Computed values

Within r²SCAN, Sr4N2Se (space group Cmcm) (at 300 K) is found to have a median speed (heat carriers along the worst direction) of 1.5 km/s and a median lifetime (heat carriers along the worst direction) of 3.7 ps.

Within r²SCAN+rVV10, tetragonal Ag₂HgSiSe₄ (space group I4̄2m) (remark: has imaginary modes; without LO-TO splitting) is found to have a highest zone-center phonon frequency of 411 cm⁻¹.

Within r²SCAN, CaBi2HfO6 (space group R3) is found to have a vibrational free energy (50 K) of 52 meV/atom, a vibrational free energy (100 K) of 49 meV/atom, a vibrational free energy (200 K) of 36 meV/atom, a vibrational free energy (298 K) of 14 meV/atom, a vibrational free energy (600 K) of -93 meV/atom and a vibrational free energy (1000 K) of -291 meV/atom.

Within r²SCAN+rVV10, tetragonal Zn₂TeSe (space group P4̄m2) (temp. 300 K) is found to have a frequency below which heat is carried (50%) of 39 cm-1 and a frequency below which heat is carried (90%) of 88 cm-1.